orthorhombic SnTi8GeN4O2 (No. 44) was studied in r2SCAN meta-GGA, where its mean nearest-neighbour (NN) distance of germanium for a coordination number of 12 equals 2.930 Å.

Within r2SCAN meta-GGA, monoclinic SnGa2Co3Ge (No. 15) is found to have a mean nearest-neighbour (NN) distance of germanium for a coordination number of 12 of 2.700 Å and a mean nearest-neighbour (NN) distance of tin for a coordination number of 12 of 2.743 Å.

monoclinic SnGa4Co6Ge3 (No. 5) was studied in r2SCAN meta-GGA, where its mean nearest-neighbour (NN) distance of germanium for a coordination number of 12 equals 2.662 Å and its mean nearest-neighbour (NN) distance of tin for a coordination number of 12 equals 2.723 Å.